Compound & Theory & Remark & Migration energy of the Mn–vacancy pair on Rh sites along [001] [eV] & Migration energy of the Mn–vacancy pair on Rh sites along [1-20] [eV] & Em of the Mn interstitial/interstitialcy along [001] [eV] & Em of the Mn interstitial/interstitialcy along [1-20] [eV] \\
\hline
grain boundary diffusion of Mn along the Σ5 (210)[001] symmetric tilt grain boundary in fcc Rh & r2SCAN meta-GGA & this method missed its lab check & 1.28 & 1.53 & 1.00 & 1.34 \\